Simulation summary

formula	space group	functional	result
YBi4S7	Cm	r2SCAN+rVV10	plasma frequency ω_p 2.79 eV; r.m.s. Fermi speed 5.93 ×10⁵ m/s; resistivity–mean free path product (ρλ) 38.4 ×10⁻¹⁶ Ω m²; minimum unscreened plasma frequency 0.55 eV; ħω_p (max) 3.63 eV; ρλ product along the best axis 23.0 ×10⁻¹⁶ Ω m²
orthorhombic AgAu5Zn2	Immm	DFT-r2SCAN	plasma frequency ω_p 7.32 eV; r.m.s. Fermi speed 11.3 ×10⁵ m/s; resistivity–mean free path product (ρλ) 10.8 ×10⁻¹⁶ Ω m²; minimum unscreened plasma frequency 7.10 eV; ħω_p (max) 7.62 eV; ρλ product along the best axis 10.6 ×10⁻¹⁶ Ω m²
tetragonal Ga3InIr4Sr2	P-4m2	DFT-r2SCAN	plasma frequency ω_p 3.72 eV; r.m.s. Fermi speed 5.34 ×10⁵ m/s; resistivity–mean free path product (ρλ) 19.8 ×10⁻¹⁶ Ω m²; minimum unscreened plasma frequency 2.49 eV; ħω_p (max) 4.20 eV; ρλ product along the best axis 15.5 ×10⁻¹⁶ Ω m²
τ-boride AlB14Ni20	-	DFT-r2SCAN	plasma frequency ω_p 2.27 eV; r.m.s. Fermi speed 1.56 ×10⁵ m/s; resistivity–mean free path product (ρλ) 16.7 ×10⁻¹⁶ Ω m²